Calculated properties

With harmonic transition-state theory on rev-vdW-DF2, we obtain for the reaction Ir(EtCp)(cod)* → Ir(cod)* + (EtCp)* on Ir(211) (cod: 1,5-cyclooctadiene) (remark: this method missed its lab check on barriers; an adsorbate's ring lies on the surface, and has nearly left its metal) a log10(k1/s⁻¹), forward step, T = 200 °C of 8.0, a log10(k1/s⁻¹), forward step, T = 300 °C of 9.0 and a log10(k1/s⁻¹), forward step, T = 400 °C of 9.7.
Calculations on the reaction Al(MeCp)I2* → Al(MeCp)I* + I* on Al-terminated D023-ZrAl3(110) with harmonic transition-state theory on RPBE//rev-vdW-DF2 yield a log10(k1/s⁻¹), forward step, T = 200 °C of 11.9, a log10(k1/s⁻¹), forward step, T = 300 °C of 12.1, a log10(k1/s⁻¹), forward step, T = 400 °C of 12.2, a base-10 logarithm of the per-site reverse rate constant in s⁻¹ at 300 °C and unit coverages of 7.5 and a log10 of the reaction probability per incident gas molecule at 300 °C of 0.0.
Calculations on Rh(hfac)(CO)₂* → Rh(CF₃C(O)CC(CF₃)O)(CO)₂* + H* on Rh(211) + 5.6 NH/nm² (1.78 nm² cell, hfac: hexafluoroacetylacetonate) with harmonic transition-state theory on optB88-vdW//rev-vdW-DF2 (remark: the same calculation in rev-vdW-DF2 missed its lab check on clean surfaces' barriers; may be too fast, as any rise to the separated fragments isn't counted) yield a log10(k1/s⁻¹), forward step, T = 200 °C of 0.3, a log10(k1/s⁻¹), forward step, T = 300 °C of 2.5, a log10(k1/s⁻¹), forward step, T = 400 °C of 4.1 and a log10 of the reactive sticking probability at 300 °C, assuming no blocking by the layer of 0.0.
With harmonic transition-state theory on RPBE//rev-vdW-DF2, we obtain for the reaction Ru(dmpd)2* → Ru(CH3C(CH)CHC(CH2)CH3)(dmpd)* + H* on Ru(0001) precovered with 7.5 O per nm² (1.59 nm² cell, dmpd: 2,4-dimethylpentadienyl) (remark: may be too fast, as any rise to the separated fragments isn't counted; the reactant is unbound in this method, so this means little) a log10(k1/s⁻¹), forward step, T = 200 °C of 2.8, a log10(k1/s⁻¹), forward step, T = 300 °C of 4.7 and a log10(k1/s⁻¹), forward step, T = 400 °C of 6.0.
With harmonic transition-state theory on RPBE//rev-vdW-DF2, we obtain for the reaction Al(CH3CH(CH2)CH3)2I* → Al(CH3CH(CH2)CH3)I* + CH3CH(CH2)CH3* on Al/Cu-terminated θ-CuAl2(101) a log10(k1/s⁻¹), forward step, T = 200 °C of 7.0, a log10(k1/s⁻¹), forward step, T = 300 °C of 8.0, a log10(k1/s⁻¹), forward step, T = 400 °C of 8.6, a base-10 logarithm of the per-site reverse rate constant in s⁻¹ at 300 °C and unit coverages of 5.2 and a log10 of the reaction probability per incident gas molecule at 300 °C of -9.1.
With harmonic transition-state theory on r2SCAN+rVV10//rev-vdW-DF2, we obtain for the reaction Ru(dmbd)(CO)2* → Ru(CO)2* + dmbd* on Al/Ru-terminated RuAl(110) (dmbd: 2,3-dimethylbutadiene) (remark: the same calculation in rev-vdW-DF2 missed its lab check on barriers; the saddle is mainly another motion than the bond's breaking; the slab's lower magnetic state isn't used) a log10(k1/s⁻¹), forward step, T = 200 °C of 0.4, a log10(k1/s⁻¹), forward step, T = 300 °C of 2.4, a log10(k1/s⁻¹), forward step, T = 400 °C of 3.8 and a base-10 logarithm of the per-site reverse rate constant in s⁻¹ at 300 °C and unit coverages of 1.9.
Calculations on the reaction TaHCp2* → TaCp2* + H* on N-terminated ε-TaN(10-11) with harmonic transition-state theory on optB88-vdW//rev-vdW-DF2 (remark: the same calculation in rev-vdW-DF2 missed its lab check on barriers; an adsorbate's ring lies on the surface, and has nearly left its metal) yield a log10(k1/s⁻¹), forward step, T = 200 °C of 8.5, a log10(k1/s⁻¹), forward step, T = 300 °C of 9.4 and a log10(k1/s⁻¹), forward step, T = 400 °C of 10.0.
With harmonic transition-state theory on optB88-vdW//rev-vdW-DF2, we obtain for the reaction Al(Me-amd)(C2H5)* → Al(Me-amd)* + C2H5* on Al-terminated NiAl(100) (Me-amd: N,N'-dimethylacetamidinate) (remark: the same calculation in rev-vdW-DF2 missed its lab check on barriers; the barrier may be too low, as DFT didn't follow the whole path) a log10(k1/s⁻¹), forward step, T = 200 °C of 0.5, a log10(k1/s⁻¹), forward step, T = 300 °C of 2.5, a log10(k1/s⁻¹), forward step, T = 400 °C of 3.9 and a base-10 logarithm of the per-site reverse rate constant in s⁻¹ at 300 °C and unit coverages of 2.7.
Calculations on the reaction Hf(NH3)F4* → HfF4* + NH3* on Hf/N-terminated HfN(100) with harmonic transition-state theory on rev-vdW-DF2 (remark: this method missed its lab check on barriers) yield a log10(k1/s⁻¹), forward step, T = 200 °C of 1.8, a log10(k1/s⁻¹), forward step, T = 300 °C of 3.7, a log10(k1/s⁻¹), forward step, T = 400 °C of 5.1 and a base-10 logarithm of the per-site reverse rate constant in s⁻¹ at 300 °C and unit coverages of 5.1.
With harmonic transition-state theory on optB88-vdW//rev-vdW-DF2, we obtain for the reaction Al(acac)(CH3)2* → Al(acac)(CH3)* + CH3* on Al/Cu-terminated η2-CuAl(001) (axes b < c < a) (acac: acetylacetonate) (remark: the same calculation in rev-vdW-DF2 missed its lab check on barriers) a log10(k1/s⁻¹), forward step, T = 200 °C of 8.5, a log10(k1/s⁻¹), forward step, T = 300 °C of 9.2, a log10(k1/s⁻¹), forward step, T = 400 °C of 9.7, a base-10 logarithm of the per-site reverse rate constant in s⁻¹ at 300 °C and unit coverages of 3.8 and a log10 of the reaction probability per incident gas molecule at 300 °C of 0.0.
With harmonic transition-state theory on RPBE//rev-vdW-DF2, we obtain for the breakup of surface-bound Mo(C₆H₆)₂ into adsorbed Mo(C₆H₆) and C₆H₆ fragments on the (110) face of molybdenum already carrying 9.1 CO per square nanometer (1.75 nm² cell) (remark: the program warned about an electronic state; the barrier may be too high, as the path starts above the reactants' lowest state; the path may rise further; only an estimate, as no saddle converged; may be too fast, as any rise to the separated fragments isn't counted; the reactant is unbound in this method, so this means little) a log10(k1/s⁻¹), forward step, T = 200 °C of 0.6, a log10(k1/s⁻¹), forward step, T = 300 °C of 2.7 and a log10(k1/s⁻¹), forward step, T = 400 °C of 4.1.